Calculated properties

| crystal | symmetry | case | theory | result |
|---|---|---|---|---|
| Mg4Co | C2/c | Ni_Co, 1 in 6 | PBEsol | unit-cell edge length a 7.888 angstrom; lattice parameter b 12.55 angstrom; lattice parameter c 5.130 angstrom; average distance from the dopant site to its 10 nearest neighbors 2.627 angstrom; volume change per atom 0.326 % |
| CdAs4 | P21/c | Se_As (4-fold site), 1 in 24 | r²SCAN | unit-cell edge length a 5.516 angstrom; lattice parameter b 5.546 angstrom; lattice parameter c 8.151 angstrom; average distance from the dopant site to its 4 nearest neighbors 2.733 angstrom; volume change per atom 0.463 % |
| NbWS2Se2 | Cm | P_S (site 3 of 4), 1 in 8 | r2SCAN+D3(BJ) | unit-cell edge length a 25.81 angstrom; lattice parameter b 3.329 angstrom; lattice parameter c 5.761 angstrom; average distance from the dopant site to its 3 nearest neighbors 2.405 angstrom; volume change per atom 0.363 % |
| M-YTaO4 | C2/c | vanadium-for-Ta substitution, 1 in 4 | HSE06 | unit-cell edge length a 7.006 angstrom; lattice parameter b 10.99 angstrom; lattice parameter c 5.027 angstrom; average distance from the dopant site to its 4 nearest neighbors 1.736 angstrom; volume change per atom -0.642 % |
| GaAlNP | Pmc21 | - | HSE06 | unit-cell edge length a 3.512 angstrom; lattice parameter b 6.049 angstrom; lattice parameter c 5.681 angstrom; calculated density 3.899 g cm⁻³; avg. NN distance rNN 2.040 angstrom; shortest nearest-neighbor distance 1.897 angstrom |
| Hf3AuN | R-3m | C_N, 1 in 7 | r²SCAN | unit-cell edge length a 6.211 angstrom; lattice parameter c 7.613 angstrom; average distance from the dopant site to its 6 nearest neighbors 2.199 angstrom; volume change per atom 0.535 % |
| CrMnFeGa | F-43m | - | PBEsol | unit-cell edge length a 5.618 angstrom |
| Rh2PtNi | P4/mmm | Ir_Pt, 1 in 8 | PBEsol | unit-cell edge length a 3.743 angstrom; lattice parameter c 3.775 angstrom; average distance from the dopant site to its 12 nearest neighbors 2.634 angstrom; volume change per atom -0.204 % |